PET-MAD (a learned potential) gives the O/Pt(111) system after a total O2 exposure of 100 L at T = 300 K an adsorption energy of the last O atoms of -0.794 eV and a mean O adsorption energy of -1.52 eV. PET-MAD (a learned potential) gives O2 on Ir(111), with oxygen at 3/8 ML, beside the pair a O2 dissociation barrier of 0.00 eV and a O2 dissociative adsorption energy of -3.90 eV. PET-MAD (a learned potential) predicts that a Σ5(310) molybdenum grain boundary with sulfur segregated to interstitial site 1 and carbon to the compressed substitutional site has a segregation energy per defect of -1.55 eV, a boundary energy of -1.52 J/m² and an excess volume of 1.37 Å. r2SCAN (our DFT code, relaxing) predicts that the Σ17(530) W GB with S_i at site 1 and Cl_W at the tight site has a segregation energy per defect of -3.15 eV, a boundary energy of -0.667 J/m² and an excess volume of 1.40 Å. r2SCAN predicts that a Σ = 19 (331) copper grain boundary has a boundary energy of 0.916 J/m², an excess volume of 0.262 Å and a specific resistance of 0.2044 fΩ m². LDA (CP2K, unrelaxed, minimal basis) predicts that the second variant of the (10-14) grain boundary in ruthenium with the atom at its most crowded site removed has a specific resistance of 0.5302 fΩ m². a tunnelling model on r2SCAN (our DFT code, unrelaxed) gives the P-doped a-Ti0.50Si0.50/Si contact (wide-cell sample 1, dopant on Si site 8 in plane 5, with 4 Si neighbors) a log10 of the contact resistivity in Ω cm² of -9.51. r2SCAN predicts that As for Si in the film (site 8, with 3 Ti, 1 Ge and 1 Si as neighbours) at a contact of amorphous Ti0.50(Si,Ge)0.50 on Si0.5Ge0.5, sample 7 has a volume added by the dopant of 1.54 Å³, an energy left once the dopant is taken out of 0.0023 eV and a volume change left once the dopant is taken out, in size of 0.48 Å³. r2SCAN (VASP, relaxed) predicts that P for Si in plane 1 (site 3, with 4 Co and 2 Si as neighbours) at a contact of amorphous Co0.50Si0.50 on Si, sample 2 has a segregation energy from the bulk of -0.617 eV, a shift of the electron barrier of -0.083 eV and a volume added by the dopant of -0.245 Å³. PET-MAD (a learned potential) gives Si hopping along O-Ge(for Si⁴⁺)-O at a Si(110)/SiO2 interface, model B (around 9: Si-O-Si 130° and 122°) a formation energy relative to the atom in crystalline Si of 2.55 eV and an energy change in the hop of -1.69 eV. HSE06 predicts that the S jump across Si(II)-O-Si(IV) bridge no. 21 (bond angle 150°) in model B of the SiO2/Si(001) interface at an applied strain of -1.5% has an energy change in the hop of 0.187 eV and a migration barrier of 0.802 eV. r2SCAN gives a Σ11(113) grain boundary in Rh with substitutional P at the loose site a segregation energy per defect of -0.971 eV, a boundary energy of -0.795 J/m², an excess volume of 0.897 Å and a specific resistance of 0.5054 fΩ m². PET-MAD (a learned potential) gives the Ar jump via O-Si⁴⁺-O (Si(001)/SiO2 interface, model B, around site 16, ∠Si-O-Si 143°/152°, ε = +2.0%, q = +1) a formation energy relative to the atom in crystalline Si and a host with the same charge of -6.72 eV and a migration barrier of 4.41 eV. PET-MAD (a learned potential) predicts that the Ru (10-11) GB with C_i (site 2) + V_Ru (tight site) has a segregation energy per defect of -0.813 eV, a boundary energy of 1.16 J/m² and an excess volume of 0.975 Å. PET-MAD (a learned potential) gives a Σ3(112) grain boundary in Cu with C at interstitial sites 1 and 2 a segregation energy per defect of -0.0834 eV, a boundary energy of 0.485 J/m² and an excess volume of 0.618 Å. LDA (CP2K, unrelaxed, minimal basis) gives a Σ13(510) grain boundary in Mo with S in hole 1 a specific resistance of 0.511 fΩ m².